Simulation summary

At the PBEsol level, GaAlN2 (Pmn2_1) shows a min. optical phonon freq. at Γ (imag. as negative) of 156.5 cm^-1.
At the PBEsol level, chalcopyrite CuGaSe2 (+1% uniaxial strain along [001]) shows a lattice parameter along the a axis of 5.548 Å, a c of 11.19 Å, a ρ of 5.616 g cm⁻³, an average nearest-neighbor distance of 2.396 Å, a distance from gallium to the closest atom in its first coordination shell of 2.436 Å and a longest Ga–X distance (X = first-shell neighbor) of 2.436 Å. Measurements on unstrained CuGaSe2 (chalcopyrite, I-42d) find a = 5.604, c = 11.089 Å and a density of 5.57 g/cm³ (X-ray density, X-ray diffraction).
According to HSE06@PBE, Cs2ZrWCl6 (P-3m1) has a computed lowest direct band-gap energy E_dir of 0.976 eV.
According to SevenNet-0 (machine-learned potential), Ti7C2N5 (C2/m) (C2/m order with 48% unlike pairs) has a cell volume per atom of 9.7 Å³ per atom.
According to LDA, CrCTe (Pmn21) (+1% biaxial strain in the (010) plane) has an electronic DOS in a window of about ±0.2 eV centered on the Fermi energy of 0.325 states/eV per atom, a spin polarisation of the electronic states near the Fermi level of 71.72 % and a maximum local spin moment of 2.562 μ_B.
According to PBEsol, spinel Ge3N4 (remark: doubtful) has a total-energy difference E − E_P63/m of 50.39 meV per atom.
At the MACE-MPA-0 (machine-learned potential) level, AlIn2GaO6 (R3) (on the lattice of ScIn2GaO6) (remark: without LO-TO splitting) shows an ω_max(Γ) of 563 cm^-1.
At the HSE06@PBE level, CdHgZn2S4 (P3m1) (at 2 GPa) shows a computed electronic band gap of 1.66 eV.